DFT results

Calculations on Y2VO4(AsO4) (space group I-4m2, No. 119) with hybrid DFT (HSE06) yield an a-axis lattice thermal conductivity at 300 K (BTE, HSE06) of 7.75 W/(m·K), a b-axis lattice thermal conductivity at 300 K (HSE06, phonon BTE) of 7.75 W/(m·K), a lattice thermal cond. κ_latt ∥ c (T = 300 K, HSE06, Boltzmann eq.) of 11.06 W/(m·K), a mean free path above which phonons carry half of the heat at 300 K (Boltzmann transport, HSE06) of 28.1 nm, a direction-averaged LTC in the isotopically pure limit at 300 K (phonon BTE at the HSE06 level) of 8.86 W/(m·K) and a 4-phonon scattering normalised by total scattering for heat-transporting modes at 300 K (phonon Boltzmann equation, HSE06 hybrid DFT) of 5.6 %.